First-principles data

Q: What does DFT (LDA) give for Ba2K2AsP (#115)?
A: The calculated bandgap energy is 0.82 eV.

Q: What does DFT-r2SCAN give for Ca2IrB (calcium iridium boride) (#160)?
A: The phonon-induced electrical resistivity parallel to the basal plane at room temperature is 13.03 μΩ cm, the ρph(300 K) along c is 43.89 μΩ cm, the electron-phonon coupling strength λ is 0.322 and the electron MFP at room temperature is 11.54 nm.

Q: What does B3LYP give for Pb3S2Se (#164)?
A: The calculated direct band gap is 1.337 eV.

Task: estimate the DFT-r2SCAN result for BaSrPt2As2 (P-3m1).
Answer: room-temperature resistivity 67.0 μΩ cm

Task: estimate the DFT-r2SCAN result for Ga6AsP2Sb3 (#12).
Answer: mass per unit volume 6.217 g/cm³, mean nearest-neighbour distance 2.635 Å, lattice parameter along the a axis 6.524 Å, b 11.22 Å, c-axis length 7.050 Å and conventional unit cell angle β 107.7 deg

Task: estimate the DFT-HSE06 result for cesium metatantalate (#148).
Answer: calculated bandgap energy 5.71 eV

Task: estimate the DFT-r2SCAN result for intermetallic Mn2CoGa (#216) (+0.8% (111) biaxial strain).
Answer: lowest Γ-point phonon frequency excluding acoustic modes (imaginary reported as negative) 162.5 cm-1

Task: estimate the r2SCAN+SOC result for intermetallic Sc2RuIn (#123).
Answer: calculated bandgap energy 0.00 eV

Q: What does DFT (LDA) give for Tl3TaTe4 (thallium tantalum telluride) (#217)?
A: The lowest Γ-point phonon frequency excluding acoustic modes (imaginary reported as negative) is 22.37 cm-1.

Task: estimate the PET-MAD-S 1.6 (machine-learned potential) result for Ga2Sc4CN (#164).
Answer: bulk modulus 92 GPa

Q: What does DFT-r2SCAN give for intermetallic Ti3Mo3PtAl (#146)?
A: The ΔHf is -0.43 eV/atom.

Task: estimate the DFT-PBEsol result for Pd2Ni (I4/mmm) (+3% uniaxial strain along [001], other dimensions held).
Answer: DOS within ~0.2 eV of EF 1.589 states/eV per atom, average band velocity magnitude at EF 2.808 10⁵ m/s, near-EF spin polarization -71.32 %, maximum atom-resolved spin moment 0.879 μ_B, energy relative to the unstrained structure 9.184 meV atom⁻¹ and uniaxial stress (tension positive) 7.028 GPa